Simulation summary

AuTi₄C₂S [P6̄m2, #187] by DFT-r2SCAN → formation energy per atom -1.07 eV per atom